Simulation summary

Be6S5O (P31m); PBEsol+D3(BJ) (remark: doubtful: it includes the strain energy of another functional's geometry); energy of mixing from BeO and BeS in the P63mc structure: 83.45 meV/atom
Sc3InO (Pm-3m); PBEsol; density of states within about 0.2 eV of the Fermi level: 0.636 states/eV per atom; shear modulus (Hill average): 70.10 GPa; Young's modulus (Hill average): 172.9 GPa; elastic constant C11: 197.1 GPa; elastic constant C12: 63.62 GPa; elastic constant C44: 72.43 GPa